Calculated properties

Calculations on RhNi2Zn3(101) (P4/mmm) (d_slab = 11.0 Å) with r2SCAN yield a work function of 4.4 eV.